Calculated properties

1. GaAs (F-43m) with Tl on 3.12% of the Ga sites (6.9×10²⁰ cm⁻³), periodic array of neutral dopants, at the undoped r2SCAN lattice, no spin-orbit coupling: LAK on r²SCAN geometries (remark: not checked against measurements) shift of the valence band edge on doping (aligned at the host's cores) 0.039 eV, spectral weight kept by the valence band edge 97 %, share of the valence band edge on Tl 1.8 %, shift of the conduction band edge on doping (aligned at the host's cores) -0.015 eV, spectral weight kept by the conduction band edge 100 %, share of the conduction band edge on Tl 2.6 %